Computed values

Task: estimate the DFT (r2SCAN) result for FeCoNiIr (Pmmm).
Answer: calculated fundamental gap including spin–orbit effects 0.00 eV

Q: What does DFT (r2SCAN) give for HfNiP2 (P4/nmm, tetragonal)?
A: The calculated fundamental gap including spin–orbit effects is 0.00 eV.

Q: What does DFT (r2SCAN) give for ScAuSi (P63mc, hexagonal)?
A: The calculated fundamental gap including spin–orbit effects is 0.00 eV.

Q: What does DFT (r2SCAN) give for MnAu6Ga (C2/m)?
A: The calculated fundamental gap including spin–orbit effects is 0.00 eV.

Q: What does DFT (r2SCAN) give for Sc2Mg2Ag2CdTl (P-4m2, tetragonal)?
A: The calculated fundamental gap including spin–orbit effects is 0.00 eV.

Q: What does DFT (r2SCAN) give for Ag4Au3 (Immm, orthorhombic)?
A: The calculated fundamental gap including spin–orbit effects is 0.00 eV.

Task: estimate the hybrid DFT (HSE06) result for PdPtSe4 (P2/m).
Answer: calculated fundamental gap including spin–orbit effects 0.00 eV

Task: estimate the DFT (r2SCAN) result for MgCm2IrO6 (P21/c).
Answer: calculated fundamental gap including spin–orbit effects 0.00 eV